DFT results

| compound | space group | method | nearest neighbours (Co–O) [Å] | nearest neighbours (Pu–O) [Å] | nearest neighbours (Ni–O) [Å] |
|---|---|---|---|---|---|
| NiCoPuO6 | P-31c | r²SCAN+U | 1.91 | 2.00 | 2.07 |